Simulation summary

- C16H6S6 [C2/c, monoclinic]: rVV10 lowest optical phonon frequency at Γ (imaginary shown as negative) 35.68 cm-1
- La3Mn2O7 [I4/mmm, tetragonal]: PBEsol (remark: doubtful) lowest optical phonon frequency at Γ (imaginary shown as negative) 54.95 cm-1
- Ac2BiK2Li4Sb3 [Cm, monoclinic]: PET-MAD-S 1.6 (machine-learned potential) lowest optical phonon frequency at Γ (imaginary shown as negative) 50.92 cm-1
- Ag2BaPd [Cmcm, orthorhombic]: PET-OMat-S (machine-learned potential) lowest optical phonon frequency at Γ (imaginary shown as negative) 43.35 cm-1